According to PBEsol+U, VSnO4 (I41md) (spins parallel) has a net magnetic moment μ of 0.17 μB/atom.
At the PET-OMat-S (machine-learned potential) level, Pd2CaSiP (I4mm) (under uniaxial strain of -0.5% in the [100] direction) shows a V/N of 17.3 A^3/atom.